We ran HSE06 (partly with r²SCAN force constants) + T-matrix and Boltzmann transport on an Ir substitutional on C (IrC) in 3C-SiC [F4̄3m] (q = +1, defect density 1×10²⁰ cm⁻³, RTA at 300 K, without phonon-carrier scattering) (remark: the same calculation in r2SCAN missed its lab check on dopants that give free carriers; the defect's scattering is probably a little low; from a small supercell, whose images affect the defect strongly) and found that its frequency below which phonons carry 50% of the heat is 5.9 THz and its phonon mean-free-path threshold below which 50% of heat conduction occurs is 150 nm.